Simulation summary

HSE06-D3(BJ)//r²SCAN+rVV10 run on hydroxylated (0001) slab of hexagonal La₂O₃ bearing 10.0 OH per square nanometer of surface, reaction O-AlMe(OiPr)* + H2O → O-Al(OH)(OiPr)* + CH4 (co-reactant's ligand exchange; following O-H* + AlMe2(OiPr) → O-AlMe(OiPr)* + CH4; the grafted Al is bonded to one O and one OH of the surface), periodic surface cell, 1.20 nm² (remark: not checked against measurements) finished: adsorption energy prior to reaction, negative for binding = -0.76 eV, E_rxn (separated products vs. separated reactants) = -1.50 eV, reaction energy excluding product desorption (separated reactants to adsorbed products) = -1.73 eV, E_des (product) = 0.23 eV
BEEF-vdW on rev-vdW-DF2 geometries run on clean NiAl(110) surface, ordered monolayer of the phosphonic acid C18H39O3P (R-PO(OH)2 → RPO3H* + ½ H2, R = octadecyl), 2-molecule cell, 3.46 molecules/nm² (remark: this kind of calculation missed its lab check; such changes were mostly too negative) finished: work function change upon coating = -1.67 eV
DFT-HSE06 run on monoclinic ZrO₂, bismuth-for-zirconium substitution, charge 0, spin 1/2, about C1 symmetry, nucleus: O with 2 Zr at 2.03 to 2.14 Å and 1 Bi at 2.13 Å, 2.13 Å from the atom with the most spin (remark: this charge is never the stable one) finished: Fermi contact hyperfine coupling a_iso of ¹⁷O = -42.2 MHz, anisotropic ¹⁷O hyperfine coupling constant b (A∥ = a + 2b) = -19.5 MHz, ¹⁷O quadrupolar coupling constant C_Q = -3.50 MHz, asymmetry parameter of the electric-field-gradient (EFG) tensor = 0.34, spin density integrated over the atom's Voronoi cell = 0.112 electrons, s contribution to the site's PAW-sphere spin magnetisation = 0.006 electrons
r²SCAN+rVV10 run on amorphous Al₂O₃ with 7.2 OH groups/nm², O atom (bonded to C and Si; accepting an H bond from O) of intact adsorbed SiPh(OMe)3, adsorbate coverage of 0.45 per nm² (remark: one small patch, and a learned potential made the glass; the surface is metastable, as it has a lower form) finished: d(O–C) = 1.44 Å, d(O–Si) = 1.64 Å, accepted H-bond length (H···acceptor, O donor) = 1.74 Å, perpendicular height above the outermost heavy atom of the adsorbate-free substrate = 0.1 Å
RPBE//rev-vdW-DF2 run on the reaction HCl* → Cl* + H* on Si-terminated TaSi2(10-12) precovered with 9.2 Cl per nm², 1.53 nm² cell (remark: the surface itself rearranges; the layer has a lower arrangement that the search missed; the layer rearranges into a higher form than its reference, and a lower one may exist; may include a further rebuilding of the surface; the layer is metastable) finished: activation barrier relative to the adsorbed reactant = 1.96 eV
HSE06 on r²SCAN geometries run on amorphous indium-zinc oxide (5:1 In:Zn), O atom (bonded to 3 In and 1 Zn; 3.58 Å from the defect) at interstitial H (charge +1; as a hydroxyl; nearest metals Zn at 2.4 Å, In at 2.6 Å, In at 2.7 Å, In at 2.8 Å and Zn at 2.8 Å) (remark: such values missed their lab check; a learned potential made the glass) finished: C_Q(¹⁷O) = 0.94 MHz
PW6B95-D3(BJ)//ωB97X-D3(BJ) run on complex of YCl₂I with AlClI₂ formed when YCl₃ and AlI₃ exchange ligands in the gas phase, 2S+1 = 1 (remark: not checked against measurements) finished: ΔH(298 K) relative to separated reactants = -172.5 kJ mol⁻¹
r²SCAN+rVV10 with PBEsol's Born charges and ε∞ run on rutile TiO2 with 4 interstitial H and 1 Ti vacancy in 16 formula units, lowest arrangement found, stress-free, space group P1, the ideal rutile cell's axes a ≤ b, single domain at 0 K and fixed strain (remark: this method missed its lab check; the rutile cell can't hold a distortion that may lower it; functionals disagree over twofold along one direction; the cell is polar, so this may be a frozen ferroelectric's response; undoped rutile TiO2 comes out much too soft) finished: average static dielectric constant = 209, static κ along the a axis = 180, static ε_r along b = 175, static relative permittivity along the c axis = 272
PBEsol on r²SCAN+rVV10 geometries run on free-standing Hf₀.₅Zr₀.₅O₂ slab (parent phase: polar orthorhombic Pca21, orientation: (011), cation layers: 8), bare slab strained biaxially to -1.5%, with c as the polar axis and Hf planes alternating with Zr planes (remark: not checked against measurements) finished: E_bulk(parent crystal, same strain) − E_bulk(monoclinic P21/c, unstrained) = 69.8 meV per cation
PBEsol on HSE06 geometries run on 2H-AlN, carbon-for-nitrogen substitution complexed with an oxygen-for-nitrogen substitution, q = -1, S = 1/2, approximate Cs symmetry (remark: this charge is never the stable one) finished: total net spin on aluminum atoms = 0.58 electrons, total net spin on carbon atoms = 0.01 electrons, total net spin on nitrogen atoms = 0.32 electrons, total net spin on oxygen atoms = 0.10 electrons
DFT-r2SCAN run on amorphous phase of In-Ga-Zn-O with 5:1:3 cation stoichiometry, O atom (bonded to 2 In and 2 Zn; 3.72 Å from the defect) at an O vacancy holding one H (charge +1; as H on metal; the missing O was bonded to 2 In and 2 Zn; nearest metals Zn at 1.9 Å, Zn at 2.0 Å, In at 2.2 Å, In at 2.4 Å and Ga at 3.3 Å) (remark: not checked against measurements; a learned potential made the glass; without the cell's charged background, about 0.2 eV higher per unit of positive charge; with the core hole its sign may differ) finished: O 1s binding energy shift in the initial-state approximation, relative to the O mean in the pristine film = 0.14 eV, ΔE_B(O 1s, initial state) with respect to the same site in the defect-free cell = -0.08 eV
DFT-r2SCAN run on amorphous phase of In-Ga-Zn-O with 1:4:1 cation stoichiometry, Ga atom (bonded to 5 O; 3.36 Å from the defect) at an O vacancy holding one H (charge -1; as H on metal; the missing O was bonded to 1 In, 2 Ga and 1 Zn; nearest metals Ga at 1.7 Å, Zn at 2.1 Å, In at 2.3 Å, Ga at 2.6 Å and Ga at 3.4 Å) (remark: such values missed their lab check; a learned potential made the glass; metals trap two of the electrons, and in HSE06 such forms are almost never as stable as charge +1; includes a lasting rearrangement of the glass) finished: ⁷¹Ga QCC (C_Q) = 11.7 MHz, EFG tensor asymmetry = 0.56
optB86b-vdW on r²SCAN geometries run on tetragonal Si2 W1 (space group No. 139), antimony diffusion by exchange with a vacancy, Si-site substitutional–vacancy pair, vacancy also on the Si site (remark: not checked against measurements; activation energies built on it missed their lab check) finished: migration barrier within the (001) plane = 0.98 eV, upper-bound activation energy for migration in three dimensions = 1.69 eV, highest transition-state energy among the impurity hops, referenced to the ground-state impurity–vacancy complex = 0.87 eV
r²SCAN+rVV10 run on single Ge adatom on Cl-terminated Si(111) (one Cl per surface Si atom) (remark: not checked against measurements; one such structure, met by chance) finished: E_ads relative to the isolated atom, incorporated or surface-restructured configuration = -2.492 eV
r²SCAN+rVV10 run on amorphous SiBCN with 8% H (modelled as Si28B24N54C8H10), one Xe atom, at one cell's lowest site, centred 3.05 Å from the nearest atom of the undisturbed glass, closest contact Xe to N 3.22 Å (remark: not checked against measurements; the glass is a bond-switching model; bonds of the glass change; counted from a lower form of the glass) finished: E(host + dissolved gas) − E(host) − E(free gas) = -0.18 eV, zero-point energy correction to the solution energy = 0.01 eV
DFT-r2SCAN run on V_O close to the interface of SiO₂ with unstrained Si₀.₂₅Ge₀.₇₅(001), 0.1 Å into the Si0.25Ge0.75 from interface 1, total charge 0, reaction: Si-Si + H2 → Si-H + H-Si (remark: one path at one site in one model; may include a change elsewhere in the stack; the reactants have a lower arrangement; only H's modes are counted; not checked against measurements) finished: zero-point vibrational energy (ZPVE) correction to the forward barrier height, with H = 0.008 eV, zero-point vibrational energy (ZPVE) correction to the forward barrier height, deuterium case = 0.006 eV, ZPE(transition state) − ZPE(final state) for hydrogen = -0.079 eV, ZPVE correction to the reverse reaction barrier with D = -0.056 eV, zero-point energy contribution to ΔE of reaction, with hydrogen = 0.087 eV, ZPE correction to the reaction energy (D) = 0.062 eV
DD-r²SCAN run on MgO (space group Fm-3m), Nb on Mg's site, net spin 0 μB at charge +3 and 1 μB at charge +2 (remark: such values missed their lab check) finished: PL FWHM (0 K, hole capture, initial charge +2) = 0.76 eV
DFT-r2SCAN run on substitutionally Sb-doped Zn₂SnO₄ (P₄₁₂₂) (6.25% of Zn sites, 1.5×10²¹ cm⁻³), neutral dopant in a periodic supercell, site coordinated by 4 O, undoped r2SCAN lattice parameters, site symmetry 2, without SOC (remark: the same calculation in HSE06 missed its lab check) finished: calculated E_g(charged) − E_g(neutral) for the undoped host with as many extra electrons in jellium = -0.021 eV, absorption-edge upshift ΔE (undoped host + jellium, same electron concentration n) = 1.362 eV, optical effective mass for the same electron doping modelled by a uniform neutralising background instead of dopants = 0.469 m₀, unscreened plasma energy E_p of the undoped host with an equal conduction-electron density on a uniform positive background = 2.13 eV
HSE06-D3(BJ)//r²SCAN+rVV10 run on bare α-quartz SiO2(0001), closed by siloxane bridges, etch step (*O)3SiF + HF(g) + NH3(g) → (*O)2SiF2 + *OH + NH3(g) (HF breaking the Si-O back bond, with NH3 as the proton's relay; once the site has reacted with 1 HF), 1.44 nm² cell (remark: one edge is a state of the slab's back) finished: calculated E_g of the thin slab before reaction, surface states included = 7.43 eV, slab HOMO energy vs. vacuum before the reaction step = -9.56 eV, pre-reaction lowest unoccupied energy level of the slab with respect to vacuum = -2.13 eV, calculated thin-slab band gap including surface states after the reaction step and removal of any gaseous product = 7.14 eV, highest occupied eigenvalue of the reacted slab, referenced to the vacuum level, with no gas-phase products present = -9.32 eV, slab LUMO energy vs. vacuum after reaction, with any gas-phase product removed = -2.18 eV
DFT-PBEsol run on diffusion of the pair of substitutional Zn and a vacancy on Si sites along the (110) twin boundary in MnP-type NiSi (remark: not checked against measurements) finished: segregation energy relative to the same defect in bulk NiSi (negative = favourable) = -0.97 eV
r²SCAN with a full core hole run on amorphous phase of In-Ga-Zn-O with 5:1:6 cation stoichiometry, mean spectrum of 56 random O atoms, defect-free, 1 eV broadening, energy axis calibrated against the measured ZnO peak (remark: not checked against measurements; a learned potential made the glass) finished: X-ray absorption cross-section σ at O K-edge peak 1 of 2 = 0.91 Mb, O K-edge absorption cross section at the 2nd of 2 peaks = 0.74 Mb
harmonic transition-state theory on optB88-vdW//rev-vdW-DF2 run on reaction cyclo[CH(SiI)CHCHCHCH]* → (Cp)* + SiI* on Co/Si-terminated CoSi₂(110) (remark: the same calculation in rev-vdW-DF2 missed its lab check on barriers) finished: lg(k_fwd/s⁻¹) at 200 °C = 7.2, lg(k_fwd/s⁻¹) at 300 °C = 8.5, lg(k_fwd/s⁻¹) at 400 °C = 9.3, log10 of the reverse rate constant in s⁻¹ at 300 °C, per site at unit coverages = 5.2
HSE06 on r²SCAN geometries run on amorphous phase of In-Ga-Zn-O with 4:1:1 cation stoichiometry, O atom (bonded to 3 In; 3.99 Å from the defect) at interstitial H (charge -1; as a hydroxyl; nearest metals In at 2.4 Å, Ga at 2.5 Å, In at 2.5 Å, In at 2.6 Å and Zn at 2.7 Å) (remark: such values missed their lab check; a learned potential made the glass; it may ionize in a larger cell; metals trap two of the electrons, and in HSE06 such forms are almost never as stable as charge +1; includes a lasting rearrangement of the glass) finished: C_Q(¹⁷O) = 3.66 MHz
B3LYP-D4/C-PCM with no outer waters run on [Cd(H₃SiO₄)(OH)(H₂O)₄] dissolved in water, distorted octahedral, singlet, ligand bound by 1 O, protonated at O ×3; ligand, in any protonation state: silicate finished: r(O–H) for the most positive H = 0.971 Å, zero-point vibrational energy (ZPVE) = 410.7 kJ mol⁻¹, Cd coordination number = 6
DFT-r2SCAN run on m-HfO₂, aluminum-for-hafnium substitution complexed with an aluminum-for-hafnium substitution, M_tot = 0 μ_B at q = 0, M_tot = 1 μ_B at q = -1, metastable state at q = -1 (remark: one charge is never the lowest (negative U); such values missed their lab check) finished: ħω_eff, charge state q = 0, along the 0/-1 configuration coordinate = 55 meV, ħω_eff, charge state q = -1, along the 0/-1 configuration coordinate = 28 meV
G0W0@ωB97X-D3(BJ)//ωB97X-D3(BJ) run on gaseous MnCl(CO), name: carbonylchloromanganese (remark: not checked against measurements) finished: ionization energy of occupied level 7, counted from the highest, degenerate levels grouped = 11.9 eV, ionization energy of occupied level 8, counted from the highest, degenerate levels grouped = 12.1 eV, ionization energy of occupied level 9, counted from the highest, degenerate levels grouped = 12.2 eV, ionization energy of occupied level 10, counted from the highest, degenerate levels grouped = 12.2 eV, ionization energy of occupied level 11, counted from the highest, degenerate levels grouped = 12.5 eV, ionization energy of occupied level 12, counted from the highest, degenerate levels grouped = 15.6 eV
DFT-HSE06 run on tetragonal Hf1 O4 Si1 (space group No. 141), boron-for-silicon substitution complexed with a nitrogen-for-oxygen substitution, ground-state configuration in each charge state (remark: the supercell may bias an open shell's anisotropy; not checked against measurements) finished: linear strain dependence of the formation energy under in-plane biaxial tension on (001), defect charge -1, Fermi level pinned at the valence band edge = 42 meV/%, dE_f/dε for uniaxial stress ∥ [100] (ε > 0 in tension, q = -1, E_F = E_VBM, min. over orientations) = -2 meV/%, formation energy change per unit tensile strain under [100] uniaxial stress, highest value over orientations, q = -1, E_F at the valence band maximum = 43 meV/%
ωB97M-V/SMD//B3LYP-D4 with no outer waters run on [Ca(SO₄)(H₂O)₇] dissolved in water, square antiprismatic, singlet, ligand bound by 1 sulfuryl O; ligand, in any protonation state: sulfate finished: intrinsic atomic orbital (IAO) charge of the Ca atom = 1.75 e, intrinsic atomic orbital (IAO) charge of the SO₄ ligand = -1.74 e, mean q_IAO per H₂O ligand = 0.00 e, max q_IAO(H) = 0.424 e
r²SCAN ΔSCF on r²SCAN+rVV10 geometries run on clean (001) face of TiSi₂ in the C54 structure, surface Ti atom (bonded to 8 Si, and to S of the adsorbate; level with the adsorbate-free surface's top heavy atom) beside intact adsorbed COS, adsorbate coverage of 0.64 per nm² (remark: its lab check passed, but had no case like this; the thin slab distorts; the surface is metastable, as it has a lower form; partly dissociated, with a bond stretched by over 18%; its calibration, in a metal, may not carry over) finished: BE(Ti 2p3/2) relative to the Fermi edge with single-line experimental calibration = 453.85 eV
optB88-vdW//rev-vdW-DF2 run on Mo(CH3NCH2)(N(CH3)2) adsorbed on Mo/Si-terminated tetragonal MoSi2(110) (remark: the same calculation in rev-vdW-DF2 missed its lab check) finished: E_f (vs. Mo(s), CH₄(g), NH₃(g), H₂(g)) = 2.57 eV
r²SCAN+rVV10//rev-vdW-DF2 run on surface reaction N₂H₄(ads) → NH₂NH(ads) + H(ads) on Mo(110) precovered with 2.3 ethylcyclopentadienyl groups per nm², cell cross-section 1.75 nm^2 (remark: the same calculation in rev-vdW-DF2 missed its lab check on clean surfaces' barriers; any barrier to entering the layer is left out) finished: TS energy vs. gas-phase reactant = -0.65 eV
CCSD(T)//ωB97X-D3(BJ) run on WH₃Br₂ + BH₃ → WH₄Br + BH₂Br (gas-phase ligand exchange) (remark: not checked against measurements; strong spin-orbit coupling is left out) finished: ΔH_rxn at 298 K = 73.8 kJ mol⁻¹